DFT results

K2CdBr2Cl2 (space group C2/m), -1.5% (001) biaxial strain by hybrid DFT (HSE06) => cell volume per atom 30.9 Å3/atom
TiRhPtAl (space group I-4m2) by DFT (r2SCAN) => cell volume per atom 14.5 Å3/atom